According to PBEsol on r²SCAN+rVV10 geometries, a shorted capacitor of tetragonal (P4mm) PbTiO3 (001) between SrO-ended SrRuO3(001) electrodes (17 cation planes thick, ending in TiO2, cubic perovskite SrRuO3 strained to fit the film, abrupt single-domain model, with Zr in place of all the outermost cations at its top interface, polarized away from the top interface) (remark: not checked against measurements; sensitive to spin; carriers spilled into the film in r2SCAN+rVV10, so barriers and fields reflect a pinned band edge, not the interface; sensitive to spin in the reference capacitor; carriers spilled into the film in r2SCAN+rVV10, so barriers and fields reflect a pinned band edge, not the interface in the reference capacitor) has a change in the top electron barrier on going from the stoichiometric to the off-stoichiometric interface of -0.40 eV.
According to LDA on r²SCAN+rVV10 geometries, a short-circuited W(110)/Hf0.5Zr0.5O2(001)/W(110) capacitor with a polar Pca2_1 film (8-cation-layer ordered-alloy film, bcc-W electrodes strained to the film lattice, monodomain, sharp interfaces, P relative to cubic fluorite, topmost cation layer fully substituted with La, 1/2 O vacancies at the top interface per cation in that layer, P pointing toward the top electrode) (remark: not checked against measurements) has a change in the top electron barrier on going from the stoichiometric to the off-stoichiometric interface of -0.31 eV.